First-principles data

Q: What does r2SCAN give for the strontium hafnium lead oxide Sr4HfPbO8 (P2/m, no. 10)?
A: The volume is 15.2 Å³ per atom.

Q: What does r2SCAN+D3(BJ)-ATM give for AlScPAs (R3m, no. 160)?
A: The computed smallest direct gap is 1.810 eV.

Q: What does WC give for MgMo2O4 (Fd-3m)?
A: The density of states within about 0.4 eV of the Fermi level is 0.482 states/eV per atom.

Task: estimate the PBEsol result for the lanthanum yttrium oxide LaY3O8 (Cm, no. 8).
Answer: hole mass (harmonic mean over directions) 1.403 m_e, shear modulus (Hill average) 60.02 GPa, Young's modulus (Hill average) 154.0 GPa, highest zone-centre vibration of the computed cell 854.5 cm⁻¹, energy of mixing from LaO2 and YO2 in the Amm2 structure 6.070 meV/atom and Poisson's ratio (Hill average) 0.283

Q: What does r2SCAN give for SnCdSSe (P-6m2, no. 187)?
A: The computed band gap is 0.26 eV.

Q: What does r2SCAN give for Cs2Ge2TeSeS4 (P1, no. 1)?
A: The static dielectric constant is 7.1.

Task: estimate the PBEsol+D3(BJ) result for the indium gallium phosphide InGa3P4 (Pmm2, no. 25).
Answer: volume 21.2 Å³ per atom

Task: estimate the mTASK result for the lead tin bromide Pb2SnBr6 (R-3m, no. 166).
Answer: computed smallest direct gap 3.833 eV

Task: estimate the LDA result for C54 TiSi2 (Fddd) (-3.6% biaxial strain in the (001) plane).
Answer: density of states within about 0.2 eV of the Fermi level 0.371 states/eV per atom, energy relative to the unstrained cell 44.00 meV/atom and mean in-plane stress, positive in tension -15.85 GPa

Q: What does PBEsol give for the Ru-Ga compound RuGa2 (Fddd, no. 70) (biaxial ε∥ = +2%, (100) plane)?
A: The energy relative to the unstrained cell is 12.18 meV/atom and the mean in-plane stress, positive in tension is 6.752 GPa.

Q: What does PBEsol give for C5Si3 (Amm2, no. 38) (remark: without LO-TO splitting)?
A: The highest zone-center phonon is 962 cm⁻¹.

Task: estimate the LDA result for rocksalt tin monoarsenide (Fm-3m, no. 225).
Answer: volume 22.7 Å³ per atom

Q: What does HSE06 give for TiCuAl3 (I4mm) (remark: doubtful: the average over energy may be far from the value at the Fermi level itself, and can even change the other way)?
A: The density of states within about 0.2 eV of the Fermi level is 0.267 states/eV per atom.

Task: estimate the PBEsol result for BiGa2Rh4Nb4Sb (I-4, no. 82).
Answer: hole mass (harmonic mean over directions) 0.366 m_e, shear modulus (Hill average) 65.92 GPa, Young's modulus (Hill average) 175.3 GPa, elastic constant C11 248.4 GPa and elastic constant C12 134.7 GPa

Q: What does BEEF-vdW give for NiPt2 (I4/mmm)?
A: The computed band gap is 0.00 eV.

Task: estimate the LDA result for Sb2OSe2 (Cmc2_1, no. 36).
Answer: volume 22.4 Å³ per atom